CaO$_{10}$V$_4$ [Pmm2] by r²SCAN+U => bulk modulus 61 GPa